DFT results

a-InGaZnO (In:Ga:Zn = 3:1:1), Ga atom (bonded to 4 O at 1.83 to 1.91 Å), melt-quench model no. 5, without defects by r²SCAN (remark: such values missed their lab check; a learned potential made the glass) -> quadrupole coupling C_Q of ⁷¹Ga -17.2 MHz, field-gradient asymmetry η 0.72
substitutional F on the S site in a freestanding puckered SnS monolayer by r2SCAN+rVV10 (remark: one charge is never the lowest in HSE06 (negative U); such values missed their lab check) -> transition level above valence band (+1/0) 1.35 eV, transition level below conduction band (+1/0) 0.52 eV, transition level relative to the vacuum level (+1/0) -3.60 eV, transition level above valence band (0/-1) 1.25 eV, transition level below conduction band (0/-1) 0.61 eV, transition level relative to the vacuum level (0/-1) -3.70 eV
otherwise bare Ge(001)-(2×1), reaction CH2* → CH* + H* (decomposition of an adsorbed fragment; the group's H moves to a surface Ge atom that is bonded to its site) bridging neighbouring atoms of two dimers in one row (Ge and Ge), 2.56 nm² supercell by RPBE//r2SCAN+rVV10 (remark: r2SCAN+rVV10 missed its lab check on barriers; the surface rearranged as it relaxed) -> activation barrier 2.75 eV
a Ga dangling bond (backed by two As and one O) with added SH near the interface of Al2O3 on cation-terminated In0.5Ga0.5As(001), 0.3 Å into the In0.5Ga0.5As from interface 2, the lower cation-terminated (001) face of In0.5Ga0.5As against Al2O3 by r²SCAN (remark: one site in one model; its depth differs with its charge; the site was built around H, so may be tight; a lower structure may be missing; the passivant also bonds to other atoms; not checked against measurements) -> binding energy (positive if bound) relative to a free SH radical (charge -1 before and after) 2.86 eV
Al(CH3)3* → Al(CH3)2* + CH3* over CoAl(110) terminated by Al and Co, CO precoverage 6.6 nm⁻², supercell area of 0.91 nm² by RPBE//rev-vdW-DF2 (remark: the layer rearranges into a higher form than its reference, and a lower one may exist; no saddle, as the path falls straight to the products; DFT didn't follow the whole path) -> energy of the proposed path's top above the separately adsorbed products 1.33 eV, energy of the proposed path's top relative to the gas-phase reactant 1.17 eV
clean CoO(100) surface, reaction Co(Me2amd)2* + 2 H* (on O) → Co vacancy holding 2 H + Co(Me2amd)2(g) (Me2amd = N,N'-dimethylacetamidinate) at a top Co atom (originally bonded to 5 O), 1.42 nm² supercell by HSE06-D3(BJ)//r2SCAN+rVV10 (remark: not checked against measurements; a structure isn't fully relaxed; another spin state is close in energy; crowded by its periodic images; includes a rearrangement of the surface) -> desorption energy of the etch product 3.60 eV
adsorbate-free Ta (110) facet, O atom (in C5MoO5; bonded to C; one of 2 alike) of the adsorbed product of the step Mo(CO)6 → Mo(CO)5* + CO*, surface coverage 0.81 nm⁻² by RPBE ΔSCF on r2SCAN+rVV10 geometries (remark: not checked against measurements; the product may have lower forms; a charge-transfer final state, so the main line may lie higher) -> core-level O 1s binding-energy shift (relative to O bonded to C in gaseous hexacarbonylmolybdenum, after adding the adsorbate-free surface's work function) -2.65 eV
a-InGaZnO (In:Ga:Zn = 4:2:3), O atom (neighbours Ga at 1.87 Å (which has 4 O), Zn at 2.07 Å (5 O), In at 2.12 Å (6 O), In at 2.30 Å (6 O)), defect-free, melt-quenched sample 6, broadened by 1 eV, energy scale aligned to the experimental peak of ZnO by r2SCAN with half a core hole (remark: such values missed their lab check; a learned potential made the glass) -> onset of the O K-edge absorption (where the cross-section reaches 0.25 Mb) 532.23 eV, centroid of the O K-edge absorption (over 528 to 548 eV) 538.80 eV, peak energy of the O K-edge absorption (1st of 3 peaks) 534.4 eV, peak energy of the O K-edge absorption (2nd of 3 peaks) 537.9 eV, peak energy of the O K-edge absorption (3rd of 3 peaks) 544.8 eV